DFT results

formula & symmetry & method & a-axis length [Å] & c lattice constant [Å] \\
\hline
CSi$_{9}$ & No. 119 & PBE & 3.709 & 26.41 \\